Calculated properties

When intermetallic HfZrGa₂ [C2] (-4.5% equibiaxial strain in (100)) is calculated with DFT-r2SCAN, the volume is 18 Å³ per atom.
When ZnHg₅Se₅Te [P3] (+1% equibiaxial strain in (0001)) is calculated with PET-MAD-S 1.6 (machine-learned potential), the volume is 30 Å³ per atom.
When NbW3S3Se5 [P3m1] (-1% biaxial strain in the (0001) plane) is calculated with r2SCAN+D3(BJ), the strain normal to the (0001) plane is 0.387 %.
When intermetallic Li₈Ga [I4/mmm] is calculated with PET-OMat-S (machine-learned potential) (remark: doubtful: it relaxed to a cell whose proportions differ from the given one's by over 8%), the elastic constant C44 is 10.86 GPa, the Poisson's ratio (Hill average) is 0.326, the longitudinal speed of sound in a polycrystal is 4.560 km/s, the transverse speed of sound in a polycrystal is 2.317 km/s and the elastic Debye temperature is 294.9 K.
We ran PET-OMat-S (machine-learned potential) on intermetallic NbAl₈ [I4/mmm] and found that its volume is 17 Å³ per atom.
When USiS [P4/nmm] (+1.6% equibiaxial strain in (001)) is calculated with DFT-PBEsol, the net magnetic moment is 0.6 μB per atom.
We ran DFT-PBEsol on the silver copper antimonide AgCu₂Sb₄ [R3̄m] and found that its bulk modulus is 79 GPa.
When Sr2Cu2TiSe5 [C2/m] is calculated with DFT-PBEsol, the density of states within about 0.2 eV of the Fermi level is 0.216 states/eV per atom.
When the cobalt iridium nitride Co₃IrN [Pm3̄m] is calculated with DFT-HSE06, the calculated band gap is 0.0 eV.
We ran DFT-r2SCAN on AgAsSe [P2₁/m] and found that its lattice constant a is 4.112 Å, its lattice constant b is 3.872 Å, its lattice constant c is 8.160 Å, its density is 6.728 g/cm³, its mean distance to the nearest neighbour is 2.550 Å and its β of the conventional cell is 96.01 °.
When intermetallic PtPdFe₃ [I4mm] is calculated with MACE-MPA-0 (machine-learned potential), the lowest optical phonon at the zone centre (negative if imaginary) is 82.66 cm⁻¹.
We ran PBEsol+SOC on copper niobate [C2/m] (remark: not the ground state) and found that its largest spin moment on one atom is 0.611 μB and its largest orbital moment on one atom, in size is 0.101 μB.
We ran DFT-PBEsol on the titanium niobium nitride Ti₃Nb₄N₇ [R3̄m] (under an applied pressure of 3 GPa) and found that its density of states within about 0.4 eV of the Fermi level is 0.435 states/eV per atom.
We ran LDA (VWN) on intermetallic Mn₂PtPdNi₂ [P4/mmm] (under an applied pressure of 4 GPa) and found that its net magnetic moment is 1.4 μB per atom.
We ran DFT-PBEsol on bromide of Millon's base (Hg₂NBr) and found that its calculated smallest direct gap is 1.324 eV.
We ran PET-OMat-S (machine-learned potential) on intermetallic Ag₂CuAu₉ [C2/m] and found that its volume is 17 Å³ per atom.
When intermetallic Ta₃W₆Mo₂ [C2/m] is calculated with DFT-PBEsol, the elastic Debye temperature is 358.8 K.
When palladium(II) sulfide [P6₃/mmc] is calculated with DFT-PBEsol, the density of states within about 0.2 eV of the Fermi level is 0.457 states/eV per atom, the mean Fermi velocity is 4.101 10⁵ m/s, the elastic constant C11 is 152.0 GPa, the elastic constant C12 is 157.0 GPa, the elastic constant C13 is 125.0 GPa and the elastic constant C33 is 229.4 GPa.
We ran DFT-PBEsol on Ca4PbBi2O2 [Pmm2] and found that its formation energy is -1.6 eV per atom.
When EuTaS4 [C2/c] is calculated with SevenNet-0 (machine-learned potential), the volume is 23 Å³ per atom.
We ran M05 on C₆H₁₀Cl₄N₄Pt [P1̄] (under an applied pressure of 1.5 GPa) and found that its calculated band gap is 5.2 eV.
When beta-Cu₂BaS₂ (shear strain of +5.4% between the [001] and [100] directions) is calculated with DFT-PBEsol (remark: without LO-TO splitting), the highest zone-center phonon frequency is 304 cm⁻¹.
When C₉H₄IN₃S₂ [P2₁/c] is calculated with rVV10 (remark: doubtful: it relaxed to a cell whose proportions differ from the given one's by over 8%), the lowest optical phonon at the zone centre (negative if imaginary) is 17.46 cm⁻¹.
We ran PET-OMat-S (machine-learned potential) on the platinum copper fluoride PtCuF₄ [Immm] (uniaxial [100] strain of -1.5%) and found that its energy relative to the unstrained cell is 0.532 meV/atom and its uniaxial stress, positive in tension is -0.818 GPa.